Calculated properties

| Crystal | Symmetry | System | Method | Result |
|---|---|---|---|---|
| MgCdZn₂S₄ (magnesium cadmium zinc sulfide) | P3m1 | (112̄0) slab, 7.8 Å thick layer | GGA-PBEsol | surface energy σ 0.45 J m-2 |
| (112̄0)-oriented Cd1 Pb1 S1 Se1 surface | R3m | 4.2 Å thick layer | HSE | electron affinity χ 3.14 eV |